Computed values

Task: estimate the DFT (r2SCAN) result for AuC₄Li₃ (I4/mmm, #139).
Answer: net moment 0.00 μB per atom